DFT results

[RPBE//rev-vdW-DF2] reaction Si3H8* → SiH3SiH2* + SiH3* on Si-terminated C54-TiSi2(111) precovered with 10.3 Cl per nm², A = 1.36 nm² (remark: the layer has a lower arrangement that the search missed; the saddle has no imaginary mode on a rigid slab; the surface itself rearranges; counts from the reactant's rearranged layer; the top may be too high, as its layer is in a higher form than the reactant's; may include a further rebuilding of the surface): transition-state energy relative to the gas-phase reactant = 3.60 eV
[a collision-limit estimate on ωB97M-V//PBE0-D3(BJ) with Lindemann falloff] gas-phase reaction Ru(dmpd)2 → Ru(CH3C(CH2)CHC(CH2)CH2)(dmpd) + H, dmpd: 2,4-dimethylpentadienyl (remark: not checked against measurements): log10 of the upper-bound first-order rate constant (s⁻¹) at 300 °C under 100 Pa of N2 = -18.5
[r2SCAN+rVV10] (100)-oriented Si0.5Ge0.5 in the 2×1 dimer reconstruction with one chemisorbed Cl at every dimer atom, surface Si atom (bonded to Cl, Si and 2 Ge; 2.1 Å below the surface's top heavy atom; one of 2 alike) (remark: one random arrangement of the alloy): Si–Cl bond length = 2.05 angstrom, r(Si-Si) = 2.35 angstrom, Si-Ge bond length (min) = 2.39 angstrom, largest bond length d(Si–Ge) = 2.46 angstrom
[transition-state theory on rev-vdW-DF2//r2SCAN+rVV10] hydroxylated monoclinic ZrO2(-111), with 4.5 bridging OH per nm², reaction C6H11* + H2O → C6H12O + H* at a full inhibitor layer of 3-hexyne (bound by hexyne + H* → C6H11*; 3.0 per nm²), 1.33 nm² cell, gas at 10 Pa (remark: r2SCAN+rVV10 missed its lab check on layers' densities and losses; a higher saddle may lie on the way; with estimated vibrations): lg(k/s⁻¹) for the reaction starting from the adsorbed state, 250 °C = -12.0